Calculated properties

Formula & Case & Method & Remark & Result \\
\hline
Cl-covered Ge(111) & reaction PH3(g) + Cl* → PH2* + HCl(g) (exchange with a surface group; the two bonds swap partners) at a surface Ge atom, 1.25 nm² cell & HSE06-D3(BJ)//r²SCAN+rVV10 with a CCSD(T) cluster correction & not checked against measurements; a higher saddle may lie on the way; the saddle covers only a later part of the step; the saddle covers only part of the step & reverse barrier (from the adsorbed products) 1.55 eV \\
near-interface Si-O bond in monoclinic HfO2(001) on a-SiO2 & 0.6 Å into the amorphous SiO2 from interface 1, total charge 0, reaction: Si-O + HF → Si-F + H-O & RPBE & one path at one site in one model; the bonds that change differ from those named; an end point may not be fully relaxed; the path dips below its end; not checked against measurements & reverse barrier 1.08 eV; reaction energy (final less initial state) 0.73 eV \\
intact Al-O bond near the interface of amorphous Al2O3 on single-layer MoS2 & 2.1 Å into the amorphous Al2O3 from interface 1, total charge 0, reaction: Al-O + H2 → Al-H + H-O & RPBE & one path at one site in one model; may include a change elsewhere in the stack; the end differs between HSE06 and r2SCAN; not checked against measurements & reverse barrier 0.53 eV; reaction energy (final less initial state) 1.09 eV \\
H-terminated GaN(0001) apart from the reaction site & reaction Zn(C2H5)2(g) + NH2* → NH(ZnC2H5)* + C2H6(g) (exchange with a surface group; the two bonds swap partners) at a surface Ga atom, H on three top atoms in four, a neighbouring Ga bears H, 1.05 nm² cell & RPBE//r²SCAN+rVV10 & not checked against measurements; a barrierless path may exist; a higher saddle may lie on the way; the saddle covers only a later part of the step; the saddle covers only part of the step; the surface rearranged as it relaxed & reverse barrier (from the adsorbed products) 0.59 eV \\
hydroxylated rutile SnO2(110) with 4.7 terminal and 4.7 bridging OH groups per nm² & reaction O-H* + Sn(iPr)(NMe2)3 → O-Sn(iPr)(NMe2)2* + HNMe2 (first ligand exchange), 1.29 nm² cell & RPBE//r²SCAN+rVV10 & r2SCAN+rVV10 missed its lab check on barriers; a barrierless path may exist; a lower path may exist; other bonds change too; sensitive to the slab's thickness & reverse barrier (from the adsorbed products) 0.36 eV; overall barrier (largest rise from any state to a later one, desorption included) 0.67 eV \\
hydrogen-terminated silicon (110) with one Si-H bond per top-layer atom & etch step (*Si)(*SiH)Si(OH)2 + H2O(g) + NH3(g) → (*Si)Si(OH)3 + *SiH2 + NH3(g) (H2O breaking the Si-Si chain bond, with NH3 as the proton's relay; once the site has reacted with 1 H2O), 1.25 nm² cell & HSE06-D3(BJ)//r²SCAN+rVV10 & r2SCAN+rVV10 missed its lab check on barriers; a higher saddle may lie on the way; other bonds change too; the saddle covers only a later part of the step; the saddle covers only part of the step & reverse barrier (from an intermediate) 1.61 eV \\
amorphous SiO2 with 4.1 OH/nm² & reaction O-H* + SiMe3(NEt2) → O-SiMe3* + HNEt2 (first ligand exchange), 1.45 nm² cell & HSE06-D3(BJ)//r²SCAN+rVV10 & r2SCAN+rVV10 missed its lab check on barriers; a higher saddle may lie on the way; one patch of a glass that a learned potential made; the reference surface relaxed to a lower form; the saddle covers only a later part of the step; the saddle covers only part of the step & reverse barrier (from the adsorbed products) 0.99 eV \\
pristine InP(110) surface & etch step *PH2 + *PH → *P + PH3(g) (PH3 forming from PH2 and a neighbouring PH; once the site has reacted with 3 HCl), 1.47 nm² cell & RPBE//r²SCAN+rVV10 & not checked against measurements; a higher saddle may lie on the way; the initial surface may have a lower form; the reference surface relaxed to a lower form; the saddle covers only a later part of the step; the saddle covers only part of the step & reverse barrier (from the adsorbed products) 0.28 eV \\
hydroxylated m-HfO2(-111) (2.3 terminal OH nm⁻², 2.3 bridging OH nm⁻²) & reaction O-H* + SiH2(NEt2)2 → O-SiH2(NEt2)* + HNEt2 (first ligand exchange), 1.31 nm² cell & rev-vdW-DF2//r²SCAN+rVV10 & r2SCAN+rVV10 missed its lab check on barriers; a barrierless path may exist; a higher saddle may lie on the way; a lower path may exist; the by-product is still bonded; the reference surface relaxed to a lower form & reverse barrier (from the adsorbed products) 0.33 eV \\
hydroxylated wurtzite ZnO(0001) with 5.6×10¹⁴ cm⁻² bridging OH groups & reaction O-SnMe3* + H2O → O-SnMe2(OH)* + CH4 (co-reactant's ligand exchange; following O-H* + SnMe4 → O-SnMe3* + CH4; the grafted Sn is bonded to one O of the surface), 1.08 nm² cell & RPBE//r²SCAN+rVV10 & r2SCAN+rVV10 missed its lab check on barriers; a higher saddle may lie on the way; the barrier may be largely the molecule's release from another site; the polar slab has an unscreened field; the saddle covers only a later part of the step; the saddle covers only part of the step & reverse barrier (from the adsorbed products) 1.74 eV \\
unpassivated Pt(111) surface & reaction RuCp2 → C10H9Ru* + H* (dissociative adsorption), 1.07 nm² cell & r²SCAN+rVV10 & this method missed its lab check on barriers; a barrierless path may exist; a higher saddle may lie on the way; a lower path may exist; its electronic state is in doubt; the saddle covers only a later part of the step; the saddle covers only part of the step & reverse barrier 0.46 eV \\
an As dangling bond (backed by one Al, one Ga and one In) near the interface of Al2O3 on As-terminated In0.5Ga0.5As(001) & 1.1 Å into the In0.5Ga0.5As from interface 1, the upper As-terminated (001) face of In0.5Ga0.5As against Al2O3, total charge 0, reaction: As-H + H2O → As-OH + H2 & RPBE & one path at one site in one model; an end point may not be fully relaxed; may include a change elsewhere in the stack; more than one step, with one saddle converged; the path dips below its end; not checked against measurements & reverse barrier 0.49 eV \\
normal Si-O bond near the interface of a-Al2O3 on a-SiO2 & 0.4 Å into the amorphous Al2O3 from interface 1, total charge 0, reaction: Si-O + HF → Si-F + H-O & HSE06 & one path at one site in one model; an end point may not be fully relaxed; not checked against measurements & reverse barrier 0.79 eV \\
SiO2 on Si0.75Ge0.25(110) pseudomorphic to Si & Si dangling bond (backed by three Si, a centre of the Pb family) near the interface, 0.9 Å into the Si0.75Ge0.25 from interface 1, total charge +1, reaction: Si-H → bare Si + H in a nearby bond & r²SCAN & one path at one site in one model; the same calculation in HSE06 missed its lab check & reverse barrier 0.69 eV \\
(01-12) InF3 & ligand transfer F* + AlCl(CH3)2 → CH3* + AlFCl(CH3), which hands CH3 to a top In atom (originally bonded to 6 F; already with 1 CH3 in place of as many F), 1.17 nm² cell & ωB97M-V//r²SCAN+rVV10 & r2SCAN+rVV10 missed its lab check on barriers; a higher saddle may lie on the way; a lower path may exist; other bonds change too; the barrier may be largely the molecule's release from another site & reverse barrier (from the adsorbed products) 2.10 eV; overall barrier (largest rise from any state to a later one, desorption included) 2.33 eV \\
ZrO2(001) (monoclinic, clean surface) & etch step *ZrF3 + HF(g) → *ZrF3-F + H (on 1 F) (HF splitting its H-F bond; once the site has reacted with 3 HF), 1.07 nm² cell & HSE06-D3(BJ)//r²SCAN+rVV10 & not checked against measurements; other bonds change too; the product isn't quite the equation's; the surface is metastable, as it has a lower form & reverse barrier 0.52 eV \\
Si4O5N2 on Si(001) & Si dangling bond (backed by three Si, a model of the Pb1 centre) near the interface, 1.0 Å into the Si from interface 2, total charge 0, reaction: Si-F → bare Si + F in a nearby bond & RPBE & one path at one site in one model; the bonds that change differ from those named; may include a change elsewhere in the stack; the end is hardly a minimum; the products have a lower arrangement; not checked against measurements & reverse barrier 0.00 eV; reaction energy (final less initial state) 2.20 eV \\
a Si dangling bond (backed by three Si) near the interface of Al2O3 on Si(001) & 0.5 Å into the Si from interface 2, the lower (001) face of Si against Al2O3, total charge 0, reaction: among the atoms of Si-Cl + H2O, a step that breaks Si-Cl, Al-O and O-H and forms Si-O, Al-Cl and O-H & r²SCAN+rVV10 & one path at one site in one model; a more direct path may be much lower; the products have a lower arrangement; not checked against measurements & reverse barrier 1.03 eV \\
DB_In (back bonds to 2 As + 1 O) near the Al2O3/InAs interface on the In-terminated (001) face of InAs & 0.7 Å into the InAs from interface 2, the lower cation-terminated (001) face of InAs against Al2O3, total charge 0, reaction: In• + H2O → In-OH + H & LC-ωPBE & one path at one site in one model; the released atom ends up bonded, not free; an end point may not be fully relaxed; the products have a lower arrangement; not checked against measurements & reverse barrier 0.02 eV \\
clean Ge(001) 2×1 & reaction SiH2Cl2(g) → SiHCl2* + H* (dissociative adsorption; SiHCl2 goes to the B atom and H to the Ge atom) at the two atoms of one dimer (bare Ge and bare B), 2.56 nm² cell & rev-vdW-DF2//r²SCAN+rVV10 & r2SCAN+rVV10 missed its lab check on barriers; a higher saddle may lie on the way; one fragment hasn't reached its own site; other bonds change too; the saddle covers only a later part of the step; the saddle covers only part of the step & reverse barrier 1.08 eV \\
As dangling-bond defect (two Ga back bonds) in the near-interface region of the Al$_{2}$O$_{3}$/GaAs(001) stack with As-terminated GaAs & 0.7 Å into the GaAs from interface 1, the upper As-terminated (001) face of GaAs against Al2O3, total charge 0, reaction: As-H + H′2 → As-H′ + HH′ & HSE06 & one path at one site in one model; an end point may not be fully relaxed; more than one step, with one saddle converged; not checked against measurements & reverse barrier 1.14 eV \\
a Si dangling bond (backed by one Ge, one O and one Si) near the interface of HfO2/SiO2 on Si0.5Ge0.5(001) strained to Si & 0.4 Å into the Si0.5Ge0.5 from interface 4, the lower (001) face of Si0.5Ge0.5 against SiO2, total charge 0, reaction: Si• + H2O → Si-OH + H & HISS & one path at one site in one model; the released atom ends up bonded, not free; not checked against measurements & reverse barrier 1.79 eV \\
otherwise H-terminated 4H-SiC(11-20) & reaction AlCl3(g) → AlCl2* + Cl* (dissociative adsorption; AlCl2 goes to the C atom and Cl to the Si atom) at two bonded surface atoms (bare Si and bare C), 1.07 nm² cell & HSE06-D3(BJ)//r²SCAN+rVV10 & r2SCAN+rVV10 missed its lab check on barriers; a higher saddle may lie on the way; the saddle covers only a later part of the step; the saddle covers only part of the step & reverse barrier 0.07 eV \\